{"compound": "W₂CrZn₃Al₆ intermetallic", "space_group": "P2₁/m", "method": "r2SCAN+rVV10", "formation energy [eV atom⁻¹]": -0.11}
{"compound": "hafnium zirconium selenide HfZr₂Se₆", "space_group": "P3̄m1", "method": "r2SCAN+D4", "ρ_calc [g/cm3]": 5.94, "formation energy with respect to competing phases [meV/atom]": 1}
{"compound": "lead thorium oxide PbThO₄", "space_group": "Pca2₁", "system": "(0 1 0) face", "method": "HSE06, as a correction to r2SCAN+rVV10", "remark": "from the mean of two faces 2.5 eV apart; a learned potential puts a cut that couldn't be used 0.11 J/m² lower", "HSE06 ionisation potential (IP) [eV]": 7.00, "EA (HSE06, most stable surface) [eV]": 4.76}
{"compound": "tungsten digermanide(0 0 1) surface", "space_group": "I4/mmm", "method": "r2SCAN meta-GGA", "ΔE_ads(H₂O) at the r²SCAN level [eV]": -0.25, "ΔE_ads(NH₃) at the r²SCAN level [eV]": -0.63, "E_ads(H₂O) − E_ads(NH₃) (r2SCAN) [eV]": 0.38}
{"compound": "BaLa₂Al₂TiO₉", "space_group": "P3c1", "method": "r2SCAN meta-GGA", "bulk modulus K [GPa]": 190}
{"compound": "Cs₃KLi₂(PO₄)₂", "space_group": "P4̄", "method": "HSE06 hybrid DFT", "calculated bandgap [eV]": 6.46}
{"compound": "barium gold indium phosphide Ba₂₄AuIn₁₅P₃₂", "space_group": "P1", "method": "HSEsol", "calculated Eg (with SOC) [eV]": 0.54, "ρ_calc [g/cm3]": 4.90, "formation energy with respect to competing phases [meV/atom]": 29}
{"compound": "BiAl3Te6", "space_group": "C2/m", "method": "r2SCAN+rVV10", "ρ_calc [g/cm3]": 5.30, "cohesion energy [eV atom⁻¹]": 3.29}